{"compound": "CaPtP", "space_group": "I41md", "method": "r2SCAN meta-GGA", "total DOS at the Fermi energy calculated with SOC [per eV per atom]": 0.32, "E_coh (SOC) [eV atom⁻¹]": 4.79}
{"compound": "AcGeRuO6", "space_group": "P-31c", "system": "99Ru Mössbauer spectrum", "method": "r2SCAN meta-GGA", "ruthenium isomer shift referenced to metallic ruthenium [mm/s]": 0.06, "Ru quadrupole coupling constant [mm/s]": 0.20, "Ru-site V_zz [×10²¹ V/m²]": 2.55, "ruthenium electric field gradient (EFG) asymmetry parameter": 0.14}